| formula | symmetry | system | method | total magnetic moment per cell [μ_B] | maximum site-projected spin moment [μ_B] |
|---|---|---|---|---|---|
| Na2MoO4 | Fd-3m | Nb substituting for Mo, 1 in 4 | r²SCAN | 1 | 0.200 |